Computed values

PBEsol gives RbScH4 (I-4m2) a formation energy per atom of -0.15 eV atom⁻¹.
LDA gives MoSiC2 (P3m1) a density of states within about 0.2 eV of the Fermi energy of 0.431 states/eV per atom.
AM05 gives LiPb2LaTi4O12 (I4/mmm) (remark: doubtful: it includes the strain energy of another functional's geometry) a formation energy per atom of -2.74 eV atom⁻¹.
PBEsol predicts that Hf3W3Ti2C4 (P3m1) has a density of states within about 0.4 eV of the Fermi energy of 0.729 states/eV per atom.